DFT results

## SiH3CH3 adsorbed on Si-terminated C49-TiSi2(021) (axes a < c < b)
rev-vdW-DF2 results
minimum bond length from adsorbed-species hydrogen to surface titanium: 1.95 angstrom
C–H bond length in the adsorbate: 1.10 angstrom
C–Si bond length in the adsorbate: 1.87 angstrom
max. Si-H bond length (adsorbate): 1.53 angstrom

## GeH4 adsorbed on bare anatase TiO2(101), coverage 0.86 per nm², intact
r2SCAN+rVV10 results
min. d(H–Ti), adsorbate H to surface Ti: 2.30 angstrom
largest Δd(Ge-H) on adsorption: 0.017 angstrom

## H adatom on clean TiN(100), adsorbate loading of 0.86 per nm²
r2SCAN+rVV10 results
min. d(H–Ti), adsorbate H to surface Ti: 1.76 angstrom